r2SCAN+rVV10//rev-vdW-DF2 predicts that cyclic C(CHCH3)CHCHCHCH adsorbed on the Ru(10-11) surface (remark: the same calculation in rev-vdW-DF2 missed its lab check on binding energies) has a Gibbs adsorption energy within the harmonic approximation at 200 °C and 10 Pa of -3.07 eV, a Gibbs adsorption energy within the harmonic approximation at 300 °C and 10 Pa of -2.76 eV and a Gibbs adsorption energy within the harmonic approximation at 400 °C and 10 Pa of -2.46 eV. rev-vdW-DF2 gives Al(EtCp)(CH3)2 adsorbed on Al/Ni-terminated NiAl(110) (remark: this method missed its lab check on binding energies) a Gibbs adsorption energy within the harmonic approximation at 200 °C and 10 Pa of 0.26 eV, a Gibbs adsorption energy within the harmonic approximation at 300 °C and 10 Pa of 0.58 eV and a Gibbs adsorption energy within the harmonic approximation at 400 °C and 10 Pa of 0.89 eV. rev-vdW-DF2 gives SiH3N(CH3)2/Mo(111) (remark: this method missed its lab check on binding energies; some starts fell apart, so it may be short-lived) a Gibbs adsorption energy within the harmonic approximation at 200 °C and 10 Pa of -0.96 eV, a Gibbs adsorption energy within the harmonic approximation at 300 °C and 10 Pa of -0.68 eV and a Gibbs adsorption energy within the harmonic approximation at 400 °C and 10 Pa of -0.40 eV. r2SCAN+rVV10//rev-vdW-DF2 predicts that SiH3OH on Si-terminated Mo5Si3(110) (remark: the same calculation in rev-vdW-DF2 missed its lab check on binding energies) has a Gibbs adsorption energy within the harmonic approximation at 200 °C and 10 Pa of -0.27 eV, a Gibbs adsorption energy within the harmonic approximation at 300 °C and 10 Pa of -0.02 eV and a Gibbs adsorption energy within the harmonic approximation at 400 °C and 10 Pa of 0.24 eV. rev-vdW-DF2 predicts that WOI4 adsorbed on Si-terminated tetragonal WSi2(112) (remark: this method missed its lab check on binding energies; the surface itself rearranges; some starts fell apart, so it may be short-lived) has a Gibbs adsorption energy within the harmonic approximation at 200 °C and 10 Pa of -2.20 eV, a Gibbs adsorption energy within the harmonic approximation at 300 °C and 10 Pa of -1.91 eV and a Gibbs adsorption energy within the harmonic approximation at 400 °C and 10 Pa of -1.62 eV. rev-vdW-DF2 gives N2O/Ir(111) (remark: this method missed its lab check on binding energies) a Gibbs adsorption energy within the harmonic approximation at 200 °C and 10 Pa of 0.60 eV, a Gibbs adsorption energy within the harmonic approximation at 300 °C and 10 Pa of 0.84 eV and a Gibbs adsorption energy within the harmonic approximation at 400 °C and 10 Pa of 1.08 eV. rev-vdW-DF2 gives O2 on Al-terminated RuAl(100) (remark: this method missed its lab check on binding energies) a Gibbs adsorption energy within the harmonic approximation at 200 °C and 10 Pa of -2.26 eV, a Gibbs adsorption energy within the harmonic approximation at 300 °C and 10 Pa of -2.02 eV and a Gibbs adsorption energy within the harmonic approximation at 400 °C and 10 Pa of -1.79 eV. RPBE//rev-vdW-DF2 gives AlCl2I on Al-terminated Al3Ta(110) (remark: the same calculation in rev-vdW-DF2 missed its lab check on binding energies) a Gibbs adsorption energy within the harmonic approximation at 200 °C and 10 Pa of -0.14 eV, a Gibbs adsorption energy within the harmonic approximation at 300 °C and 10 Pa of 0.13 eV and a Gibbs adsorption energy within the harmonic approximation at 400 °C and 10 Pa of 0.40 eV.